First-principles data

crystal, symmetry, case, measured, functional, result
NiRhAs, P4/nmm, -, density 10.09 g/cm³ (zaccariniite), DFT-r2SCAN, ρ 10.01 g/cc; E_hull (compound itself excluded from the hull) -42 meV/atom; energy of cohesion 4.75 eV atom⁻¹; D(E_F) 0.14 per eV per atom
HfNiGe, P6_3mc, -, -, DFT-r2SCAN, ρ 11.06 g/cc; E_hull (compound itself excluded from the hull) 36 meV/atom; energy of cohesion 5.73 eV atom⁻¹; D(E_F) 0.19 per eV per atom
Sr3Ti2Ge3O11, Cmmm, -, -, DFT-r2SCAN, ρ 4.92 g/cc; E_hull (compound itself excluded from the hull) 122 meV/atom; energy of cohesion 5.69 eV atom⁻¹
wolframite-type MgWO4, -, spin-restricted, MgWO4 (P2/c): density 6.89 g/cm³, DFT-PBE, ρ 6.67 g/cc; energy of cohesion 6.17 eV atom⁻¹
KNaCr2O4, R-3m, -, -, r2SCAN+U, ρ 4.31 g/cc; E_hull (compound itself excluded from the hull) 4 meV/atom
KCoMnF6, I-4m2, -, -, r2SCAN+U, ρ 3.52 g/cc
C2HO2NS2, P-1, -, -, r2SCAN+D4, ρ 2.05 g/cc; E_hull (compound itself excluded from the hull) 118 meV/atom
TiCd, P4/nmm, -, -, DFT-r2SCAN, ρ 7.10 g/cc; E_hull (compound itself excluded from the hull) -9 meV/atom; energy of cohesion 2.95 eV atom⁻¹; D(E_F) 0.57 per eV per atom
Li5AsSe4, P21/m, -, -, DFT-r2SCAN, ρ 3.47 g/cc; E_hull (compound itself excluded from the hull) 56 meV/atom; energy of cohesion 3.14 eV atom⁻¹
ScTa3C4, Pm-3m, -, -, DFT-r2SCAN, ρ 11.72 g/cc; energy of cohesion 8.08 eV atom⁻¹; D(E_F) 0.25 per eV per atom
ZrTaOsIr, Pmmm, -, -, DFT-PBE, ρ 15.55 g/cc; E_hull (compound itself excluded from the hull) 47 meV/atom; energy of cohesion 8.09 eV atom⁻¹; D(E_F) 0.47 per eV per atom
Ba2TaWO6, Fm-3m, -, -, DFT-r2SCAN, ρ 8.95 g/cc; energy of cohesion 6.60 eV atom⁻¹
KCrF3, C2/m, -, -, r2SCAN+U, ρ 3.38 g/cc; E_hull (compound itself excluded from the hull) 39 meV/atom
Eu2MgPd2, Immm, -, -, DFT-PBE, ρ 7.40 g/cc; E_hull (compound itself excluded from the hull) -1 meV/atom; energy of cohesion 3.22 eV atom⁻¹; D(E_F) 0.83 per eV per atom
KTiNbO5, Pnma, -, -, r2SCAN+rVV10, ρ 3.90 g/cc; E_hull (compound itself excluded from the hull) 20 meV/atom; energy of cohesion 6.37 eV atom⁻¹
NdMn4Al8, I4/mmm, -, -, DFT-r2SCAN, ρ 4.67 g/cc; E_hull (compound itself excluded from the hull) 9 meV/atom; D(E_F) 0.32 per eV per atom
Mg2MnF6, P4_2/mnm, -, -, DFT-r2SCAN, ρ 3.47 g/cc; E_hull (compound itself excluded from the hull) 8 meV/atom; energy of cohesion 4.84 eV atom⁻¹
Na2CoGeO4, Pmn2_1, -, -, r2SCAN+U, ρ 3.77 g/cc; E_hull (compound itself excluded from the hull) 28 meV/atom
InSnSe2, R3m, -, -, vdW-DF-cx, ρ 5.63 g/cc; E_hull (compound itself excluded from the hull) 72 meV/atom; D(E_F) 0.07 per eV per atom
EuMn2Ge2, I4/mmm, -, -, DFT-r2SCAN, ρ 6.99 g/cc; E_hull (compound itself excluded from the hull) -134 meV/atom; energy of cohesion 3.85 eV atom⁻¹
Sm4N2S3, C2/m, -, -, DFT-r2SCAN, ρ 5.86 g/cc; E_hull (compound itself excluded from the hull) -30 meV/atom
CsSnI3, Pnma, -, -, DFT-r2SCAN, ρ 4.44 g/cc; E_hull (compound itself excluded from the hull) 6 meV/atom; energy of cohesion 2.61 eV atom⁻¹
GdBO3, Pnma, -, -, DFT-r2SCAN, ρ 4.33 g/cc; E_hull (compound itself excluded from the hull) 467 meV/atom; energy of cohesion 6.59 eV atom⁻¹
Mn4FeH, I4/m, -, -, DFT-r2SCAN, ρ 6.67 g/cc; E_hull (compound itself excluded from the hull) 31 meV/atom; energy of cohesion 3.32 eV atom⁻¹; D(E_F) 0.59 per eV per atom